First-principles data

RhCo4RuMoTa (Amm2) by SOGGA => formation enthalpy -0.2 eV per atom